Calculated properties

Si27C18O45H54 supercell representing low-k OSG (SiCOH) with 2 terminal methyls per 3 Si, reaction Si-O + NH3 → Si-NH2 + H-O of one molecule with one Si-O bond, attack on Si bonded to 3 O and 1 C, cleaving one typical 1.63 Å bond to O that bridges 2 Si at 148° by r²SCAN+rVV10 (remark: the glass is a bond-switching model) -> computed band gap at Γ of the host cell before the molecule is added 6.12 eV, computed reactant-state energy gap of the cell at the Gamma point (molecule alongside) 5.13 eV, computed band gap E_g at Γ for the transition structure 5.14 eV, computed supercell band gap at Γ in the product state 4.92 eV